First-principles data

With ωB97M-V//PBE0-D3(BJ), we obtain for the gas-phase reaction BH2(OEt) → BH + EtOH (remark: not checked against measurements; the saddle lies below the separated products) an activation enthalpy at 298 K (one step) of 453.6 kJ/mol, a Gibbs energy of activation at 298 K and 1 bar (one step) of 452 kJ/mol, a Gibbs energy of activation at 500 K and 1 bar (one step) of 450 kJ/mol and a Gibbs energy of activation at 700 K and 1 bar (one step) of 448 kJ/mol.
With r²SCAN-D4//PBE0-D3(BJ), we obtain for the gas-phase reaction cyclo[C(CH3)(SiI3)CHCHCHCH] → cyclo[C(CH2)CHCHCHCH] + SiHI3 (remark: the same calculation in ωB97M-V missed its lab check on main-group barriers) an activation enthalpy at 298 K (one step) of 293.3 kJ/mol.
With PBE0-D3(BJ), we obtain for the gas-phase reaction SiF3(OtBu) → SiF3(OH) + Me2C=CH2 (remark: not checked against measurements) an activation enthalpy at 298 K (one step) of 196.7 kJ/mol and an activation entropy at 298 K and 1 bar (one step) of 22 J/(mol K).
Calculations on the gas-phase abstraction Ir(EtCp)(chd) + CH3 → Ir(cyclo[C(CHCH3)CHCHCHCH])(chd) + CH4 (chd: 1,3-cyclohexadiene) with PBE0-D3(BJ)//ωB97X-D3(BJ) (remark: the same calculation in ωB97M-V missed its lab check on activation energies) yield an activation enthalpy at 298 K (from separated reactants, doublet path) of 22.6 kJ/mol.